Calculated properties

At the PBEsol level, cubic YHg (Pm-3m) shows a DOS within ~0.2 eV of E_F of 1.173 states/eV per atom, an average v_F of 3.191 10⁵ m/s, a shear modulus (VRH average) of 28.46 GPa, a Young's modulus (Voigt–Reuss–Hill average) of 75.71 GPa, a c11 of 97.33 GPa and a c12 of 62.72 GPa.
According to PBE+D3(BJ), orthorhombic CuAlH4 (Cmmm) has an atomic volume of 7.9 Å³ per atom.
According to rVV10, orthorhombic Ru11Rh (Pmm2) has an atomic volume of 14.1 Å³ per atom.
According to PBEsol, orthorhombic Ru2NF2Cl (Pmmm) has a heat of formation of -0.60 eV/atom.
According to rVV10, trigonal HfMoSe2Te2 (P3m1) has a DOS within ~0.2 eV of E_F of 0.381 states/eV per atom.
According to PBE, tetragonal NbTaC2 (P4/mmm) (remark: without LO-TO splitting) has a highest optical phonon frequency at Γ of 603 cm-1.
At the PBE level, monoclinic In4As2NSb (Pm) shows a heat of formation of 0.01 eV/atom.
At the LDA level, tetragonal MnFe2Ni3 (P4/mmm) shows a heat of formation of -0.01 eV/atom.
At the PBE+D3(BJ) level, trigonal In3GaSe4 (P3m1) (+0.75% uniaxial strain parallel to [1-100]) shows an average lateral strain of -0.183 %.
At the r2SCAN level, orthorhombic TiNbO4 (Cmmm) shows a DOS within ~0.2 eV of E_F of 0.548 states/eV per atom.
At the PBE level, orthorhombic FeCo9 (Amm2) (at 6 GPa) shows an atomic volume of 10.7 Å³ per atom.
According to PBEsol, tetragonal SrCaVO4 (I4mm) has a DOS within ~0.2 eV of E_F of 0.301 states/eV per atom, a spin polarization near the Fermi level of 81.64 % and a maximum spin magnetic moment on a single atom of 0.713 μB.
According to rev-vdW-DF2, hexagonal W3MoTe8 (P-6m2) (under biaxial strain of +3% in the (0001) plane, other dimensions fixed) has a nearest-neighbor distance averaged over all atoms of 2.757 Å, a minimum first-shell coordination distance d_min of Te of 2.755 Å and a d_max from Te to its first coordination shell of 2.758 Å.
At the r2SCAN level, rhombohedral BaNi2V2O8 (R-3) shows a magnetic moment per atom of 0.00 μB per atom.
At the PW91 level, orthorhombic Ba2ZrTiO6 (Pmm2) (under biaxial strain of -3% in the (001) plane) (remark: doubtful) shows a hole effective mass m_h* harmonically averaged over directions of 1.357 m₀.
According to BLYP, ScBiGa2O6 (R3) has a m_e* of 0.79 m₀.
At the PW91 level, rhombohedral PbSn (R-3m) (initial symmetry R3m) (remark: doubtful) shows a DOS within ~0.2 eV of E_F of 0.532 states/eV per atom and an average v_F of 14.92 10⁵ m/s.
At the PBEsol level, Pt2Al (P63/mmc) shows a DOS within ~0.2 eV of E_F of 0.341 states/eV per atom.
According to optB88-vdW, InAl3N3As (P3m1) (on the lattice of InGa3N3As) (remark: doubtful: the k-mesh, or the interpolation on it, may be too coarse) has a DOS within ~0.2 eV of E_F of 0.119 states/eV per atom.
According to LDA, hcp Ir (at 15 GPa) has a DOS within ~0.2 eV of E_F of 1.063 states/eV per atom.
At the PET-OMat-S (machine-learned potential) level, TaSi2C2Sn (P3m1) shows a shear modulus (VRH average) of 40.70 GPa, a Young's modulus (Voigt–Reuss–Hill average) of 112.5 GPa, a c11 of 304.6 GPa, a c12 of 106.9 GPa, a c13 of 49.90 GPa and a c33 of 408.3 GPa.
According to PBEsol, monoclinic Sc2InGaO6 (Cm) has an atomic volume of 12.6 Å³ per atom.
According to revPBE, orthorhombic KScTi2O6 (Pmm2) has a calculated smallest valence-to-conduction band gap at the same k-point of 3.208 eV.
At the PBE level, rhombohedral Fe2Co4InSi (R-3m) shows a magnetic moment per atom of 1.33 μB per atom.